First-principles data

Crystal, Space group, Case, Method, Result, observed
VCrS4, P2/m, -, PBE+D3(BJ), magnetic moment 0.3 μB per atom, -
BST50 (BaSrTi2O6), Amm2, -1% strain applied along the [100] axis, rev-vdW-DF2, computed band gap 2.1 eV, "Ba0.5Sr0.5TiO3 (alloy, Pm-3m): optical gap 3.96 eV (film)"